Simulation summary

We ran PBEsol on r2SCAN geometries on one impact of a neutral 15 eV Ar atom on Si0.5Ge0.5(100)-(2×1):Cl surface with one Cl bonded to each dimer atom (perpendicular incidence, path 0.53 Å from Cl lying 2.0 Å above the top and 1.22 Å from Ge lying at the top itself, slab temperature 0 K, at the time of largest force on the projectile) (remark: not checked against measurements; one trajectory, not a mean) and found that its potential energy change ΔE_pot from the resting slab and far-off projectile is 7.05 eV.
When one impact of a neutral 25 eV Ar atom on substrate-free graphene (normal incidence, impact line 0.76 Å from one top C atom and 0.86 Å from another top C atom, slab at 0 K, at peak force on the projectile) is calculated with PBEsol on r2SCAN geometries (remark: not checked against measurements; one trajectory, not a mean), the potential energy change ΔE_pot from the resting slab and far-off projectile is 12.55 eV.
We ran PBEsol on r2SCAN geometries on one impact of a neutral 25 eV Ne atom on bare monoclinic HfO2(-111) (incident along the normal, on a line that passes 0.80 Å from O 1.2 Å below the top and 1.59 Å from Hf 1.2 Å below the top, slab at 0 K, at the moment of the greatest force on the projectile) (remark: not checked against measurements; one trajectory, not a mean) and found that its potential energy change ΔE_pot from the resting slab and far-off projectile is 10.28 eV.
When one impact of a neutral 50 eV Ar atom on α-cristobalite SiO2(101) with 4.9 OCH3 per nm² (incident along the normal, on a line that passes 2.00 Å from H 1.9 Å above the top and 1.51 Å from H 0.6 Å above the top, slab at 0 K, at the moment of the greatest force on the projectile) is calculated with PBEsol on r2SCAN geometries (remark: not checked against measurements; one trajectory, not a mean), the potential energy change ΔE_pot from the resting slab and far-off projectile is 26.11 eV.
When one impact of a neutral 25 eV Ar atom on clean Al(111) surface (incident perpendicular to a 0 K slab, targeted 0.1 Å from the uppermost Al atom, undeflected path passing 0.10 Å from a top Al atom and 1.54 Å from one 2.5 Å below the top, at the instant of peak force on the projectile) is calculated with PBEsol on r2SCAN geometries (remark: not checked against measurements; one trajectory, not a mean), the potential energy change ΔE_pot from the resting slab and far-off projectile is 11.03 eV.
When one impact of a neutral 5 eV F atom on clean Si(100)-p(2×2) asymmetric-dimer surface after addition of 13.5 F/nm² (incidence along the normal, impact parameter b = 1.30 Å to F at height 0.8 Å above the top and b = 1.50 Å to F at height 0.6 Å above the top, aimed 0.1 Å from the highest Si atom, slab at 0 K, at maximum projectile force) is calculated with PBEsol on r2SCAN geometries (remark: not checked against measurements; one trajectory, not a mean), the potential energy change ΔE_pot from the resting slab and far-off projectile is 0.12 eV.
We ran RPBE on r2SCAN geometries on one impact of a neutral 50 eV Ar atom on clean Mo(110) surface (projectile launched 75° from the normal, aimed to miss one top-layer molybdenum atom by 1.79 Å and another by 1.24 Å, 0 K substrate, taken when the projectile feels the strongest force) (remark: not checked against measurements; one trajectory, not a mean) and found that its potential energy change ΔE_pot from the resting slab and far-off projectile is 3.47 eV.
When one impact of a neutral 15 eV Ar atom on clean TiN(100) (perpendicular impact 0.1 Å from the topmost atom (N), trajectory 0.10 Å from N at the top and 0.10 Å from Ti at −2.2 Å relative to the top, substrate T = 0 K, at the time of greatest force on the projectile) is calculated with r²SCAN (remark: not checked against measurements; one trajectory, not a mean), the potential energy change ΔE_pot from the resting slab and far-off projectile is 10.09 eV.
We ran r2SCAN+rVV10 on r2SCAN geometries on one impact of a neutral 50 eV Ar atom on monolayer of WSe2 (incident along the normal, on a line that passes 1.12 Å from Se at the top and 1.16 Å from W 1.7 Å below the top, slab at 0 K, at the moment of the greatest force on the projectile) (remark: not checked against measurements; one trajectory, not a mean) and found that its potential energy change ΔE_pot from the resting slab and far-off projectile is 19.76 eV.
We ran r2SCAN+rVV10 on r2SCAN geometries on one impact of a neutral 25 eV Xe atom on clean Cu(111) surface (incident perpendicular to a 0 K slab, targeted 0.1 Å from the uppermost Cu atom, undeflected path passing 0.10 Å from a top Cu atom and 1.36 Å from one 2.1 Å below the top, at the instant of peak force on the projectile) (remark: not checked against measurements; one trajectory, not a mean) and found that its potential energy change ΔE_pot from the resting slab and far-off projectile is 9.22 eV.
When one impact of a neutral 25 eV Ar atom on β-Si3N4(0001) with 6.0 OH and 6.0 NH per nm² (incident along the normal, on a line that passes 1.51 Å from H 1.1 Å above the top and 0.44 Å from H 0.5 Å above the top, slab at 0 K, at the moment of the greatest force on the projectile) is calculated with PBEsol on r2SCAN geometries (remark: not checked against measurements; one trajectory, not a mean), the potential energy change ΔE_pot from the resting slab and far-off projectile is 9.22 eV.
We ran r²SCAN on one impact of a neutral 25 eV H atom on WS2 in the monolayer limit (impacting along the normal, in-plane distances 0.49 Å from the uppermost S and 1.42 Å from W 1.6 Å below the top, at 0 K, when the force on the projectile peaks) (remark: not checked against measurements; the pseudopotentials make the closest collision's repulsion too low; one trajectory, not a mean) and found that its potential energy change ΔE_pot from the resting slab and far-off projectile is 23.14 eV.